formula	system	theory	remark	result
gallium zinc oxide (amorphous, 2 Ga per 1 Zn)	O atom (bonded to 1 Ga and 2 Zn; 3.01 Å from the defect) at an O vacancy with one H 4.1 Å away (charge -1; as H on metal; the missing O was bonded to 2 Ga and 1 Zn; the metals nearest to the vacant site are Zn at 1.3 Å, Ga at 1.4 Å, Ga at 2.5 Å, Ga at 3.3 Å and Ga at 3.7 Å)	HSE06 on r2SCAN geometries	such values missed their lab check; a learned potential made the glass; metals trap two of the electrons; includes a lasting rearrangement of the glass	¹⁷O quadrupole coupling C_Q (eQV_zz/h) 4.52 MHz
a-In–Ga–Zn–O with cation ratio In:Ga:Zn = 2:1:2	O atom (bonded to 1 Ga and 3 Zn at 1.89 to 2.22 Å), defect-free, melt-quenched sample 6	LAK on r2SCAN geometries	such values missed their lab check; a learned potential made the glass	¹⁷O quadrupole coupling C_Q (eQV_zz/h) -1.95 MHz
indium gallium oxide (amorphous, 1 In per 2 Ga)	O atom (bonded to 2 In and 2 Ga; 3.17 Å from the defect) at an O vacancy (charge 0; the missing O was bonded to 3 Ga; nearest metals Ga at 1.6 Å, Ga at 1.7 Å, Ga at 2.3 Å, Ga at 2.9 Å and Ga at 3.1 Å)	r2SCAN	such values missed their lab check; a learned potential made the glass	¹⁷O quadrupole coupling C_Q (eQV_zz/h) 2.06 MHz; quadrupolar asymmetry 0.73
a-In–Ga–Zn–O with cation ratio In:Ga:Zn = 2:3:1	O atom (bonded to 1 In and 2 Ga; 3.88 Å from the defect) at an O vacancy holding one H (charge -1; as H on metal; the missing O was bonded to 2 In, 1 Ga and 1 Zn; nearest metals In at 1.7 Å, Zn at 2.2 Å, Ga at 2.3 Å, In at 3.1 Å and Ga at 3.4 Å)	r2SCAN	such values missed their lab check; a learned potential made the glass; it may ionize in a larger cell; metals trap two of the electrons, and in HSE06 such forms are almost never as stable as charge +1	¹⁷O quadrupole coupling C_Q (eQV_zz/h) 4.70 MHz; quadrupolar asymmetry 0.23
a-InGaZnO4 obtained at a quenching rate of 3 K ps⁻¹	O atom (bonded to 1 In and 3 Zn at 1.95 to 2.12 Å), defect-free, melt-quenched sample 6	LAK on r2SCAN geometries	such values missed their lab check; a learned potential made the glass	¹⁷O quadrupole coupling C_Q (eQV_zz/h) 1.71 MHz
indium zinc oxide (amorphous, 1 In per 3 Zn)	O atom (bonded to 4 Zn; 3.19 Å from the defect) at an O vacancy holding two H (charge +2; as one H on metal and a hydroxyl; the missing O was bonded to 4 Zn; nearest metals Zn at 1.9 Å, Zn at 1.9 Å, Zn at 2.1 Å, Zn at 3.2 Å and Zn at 3.4 Å)	LAK on r2SCAN geometries	such values missed their lab check; a learned potential made the glass	¹⁷O quadrupole coupling C_Q (eQV_zz/h) -1.18 MHz
indium gallium oxide (amorphous, 2 In per 1 Ga)	O atom (bonded to 3 In; 2.99 Å from the defect) at an O vacancy holding one H (charge -1; as H on metal; the missing O was bonded to 2 In and 1 Ga; nearest metals In at 1.9 Å, In at 2.0 Å, Ga at 2.8 Å, In at 3.4 Å and In at 3.4 Å)	LAK on r2SCAN geometries	such values missed their lab check; a learned potential made the glass; it may ionize in a larger cell; metals trap two of the electrons, and in HSE06 such forms are almost never as stable as charge +1; includes a lasting rearrangement of the glass	¹⁷O quadrupole coupling C_Q (eQV_zz/h) 2.02 MHz
indium zinc oxide (amorphous, 5 In per 1 Zn)	O atom (bonded to 3 In and 1 Zn at 1.93 to 2.30 Å), defect-free, melt-quenched sample 4	r2SCAN with semicore states	such values missed their lab check; a learned potential made the glass	¹⁷O quadrupole coupling C_Q (eQV_zz/h) 3.83 MHz